First-principles data

tetragonal Cs₂CuBiI₆ (space group P4/mmm, tetragonal) by DFT (LDA) (remark: doubtful) -> density of states within about 0.2 eV of the Fermi energy 0.195 states/eV per atom
rhombohedral BaTi₂ZrO₆ (space group R32, rhombohedral), at p = 6 GPa by BLYP -> density of states within about 0.2 eV of the Fermi energy 0.491 states/eV per atom, spin polarisation of the electronic states near the Fermi level 46.65 %, largest on-site spin moment 0.609 μ_B
TaMoTe₄, sheet by DFT-PBEsol -> density of states within about 0.2 eV of the Fermi energy 0.738 states/eV per atom
hexagonal Ta₄GeAlC₂ (space group P6̄m2, hexagonal), cell parameters taken from Zr₄GeAlC₂ by rev-vdW-DF2 -> density of states within about 0.2 eV of the Fermi energy 0.460 states/eV per atom
hcp Cd by DFT-PBE -> density of states within about 0.2 eV of the Fermi energy 0.307 states/eV per atom, avg. Fermi velocity vF 11.66 10⁵ m/s
hexagonal ordered TiSi₀.₅Ge₀.₅ (space group P6̄m2, hexagonal), ε_biax = -1.6% in the (0001) plane by DFT-PBEsol (remark: doubtful) -> density of states within about 0.2 eV of the Fermi energy 0.587 states/eV per atom
rhombohedral IrCu (space group R3̄m, rhombohedral) by revTPSS -> density of states within about 0.2 eV of the Fermi energy 1.168 states/eV per atom, avg. Fermi velocity vF 3.713 10⁵ m/s
monoclinic Au₃In₂Sn (space group C2/m, monoclinic) by DFT-PBE (remark: doubtful: it relaxed to a cell whose proportions differ from the given one's by over 8%) -> density of states within about 0.2 eV of the Fermi energy 0.354 states/eV per atom
tetragonal TaW₆ (space group I4/mmm, tetragonal), ε_biax = +1.5% in the (001) plane by DFT-PBE -> density of states within about 0.2 eV of the Fermi energy 0.362 states/eV per atom, energy difference ΔE with respect to the unstrained lattice 11.99 meV per atom, mean in-plane stress (negative in compression) 7.712 GPa
Ta2Ru3Ni3 (space group Pmmm) by DFT-PBEsol -> density of states within about 0.2 eV of the Fermi energy 0.914 states/eV per atom
hexagonal TiGe (space group P6₃/mmc, hexagonal) by DFT-PBE -> density of states within about 0.2 eV of the Fermi energy 0.291 states/eV per atom, avg. Fermi velocity vF 3.052 10⁵ m/s, GH 17.19 GPa, E_Hill 48.17 GPa
Zn2PCl (space group P-6m2) by r2SCAN+D3(BJ) -> density of states within about 0.2 eV of the Fermi energy 0.116 states/eV per atom
rhombohedral Li₂Cl₃ (space group R3̄c, rhombohedral) by WC -> density of states within about 0.2 eV of the Fermi energy 1.011 states/eV per atom
orthorhombic Ti₂Pd₃ (space group Cmcm, orthorhombic) by DFT (r2SCAN) -> density of states within about 0.2 eV of the Fermi energy 0.679 states/eV per atom
hexagonal GdNi₅ (space group P6/mmm, hexagonal), -1.5% strain applied along the [112̄0] axis by DFT-PBEsol -> density of states within about 0.2 eV of the Fermi energy 1.102 states/eV per atom, spin polarisation of the electronic states near the Fermi level -12.59 %, largest on-site spin moment 6.865 μ_B, energy difference ΔE with respect to the unstrained lattice 1.797 meV per atom, tension-positive uniaxial stress -2.948 GPa
orthorhombic Co₃Pt₃Al₂ (space group Fmmm, orthorhombic) by DFT (r2SCAN) -> density of states within about 0.2 eV of the Fermi energy 0.481 states/eV per atom, spin polarisation of the electronic states near the Fermi level -70.72 %, largest on-site spin moment 1.841 μ_B
tetragonal RbSn₂PCl₆ (space group P4/mmm, tetragonal), ε_biax = +2.4% in the (100) plane by DFT-PBE -> density of states within about 0.2 eV of the Fermi energy 1.447 states/eV per atom
rhombohedral HfZr₂NbN₄ (space group R3m, rhombohedral), +1.5% [0001] uniaxial strain, lateral dimensions fixed by DFT (r2SCAN) -> density of states within about 0.2 eV of the Fermi energy 0.356 states/eV per atom, energy difference ΔE with respect to the unstrained lattice 3.285 meV per atom, tension-positive uniaxial stress 6.237 GPa
rhombohedral Sb, -2.4% strain applied along the [0001] axis by DFT-PBEsol (remark: doubtful: the k-mesh, or the interpolation on it, may be too coarse) -> density of states within about 0.2 eV of the Fermi energy 0.081 states/eV per atom
hexagonal PtBi (space group P6₃/mmc, hexagonal), cell parameters taken from PtSn by DFT-PBEsol -> density of states within about 0.2 eV of the Fermi energy 0.421 states/eV per atom, avg. Fermi velocity vF 9.041 10⁵ m/s
tetragonal CaNi₂Si₂ (space group I4/mmm, tetragonal) by DFT-PBEsol -> density of states within about 0.2 eV of the Fermi energy 0.578 states/eV per atom, intraband plasma frequency ωp (isotropic average) 5.457 eV, Drude plasma frequency for light polarized in the basal plane 5.457 eV, c-axis unscreened plasma energy 5.458 eV, directionally averaged resistivity–mean free path product 9.342 10⁻¹⁶ Ω m², in-plane ρ0 × λ (⊥ c) 8.718 10⁻¹⁶ Ω m²
orthorhombic CoAuGeSi (space group Pmn2₁, orthorhombic), ε_biax = -3.6% in the (010) plane by DFT-PBE -> density of states within about 0.2 eV of the Fermi energy 0.385 states/eV per atom
trigonal PtTe₂ (space group P3̄m1, trigonal), ε_biax = -0.5% in the (101̄0) plane by DFT-PBEsol -> density of states within about 0.2 eV of the Fermi energy 0.390 states/eV per atom, avg. Fermi velocity vF 5.632 10⁵ m/s, energy difference ΔE with respect to the unstrained lattice 0.426 meV per atom, mean in-plane stress (negative in compression) -0.574 GPa
La3Al (space group Pm-3m) by PBE+D3(BJ) -> density of states within about 0.2 eV of the Fermi energy 1.246 states/eV per atom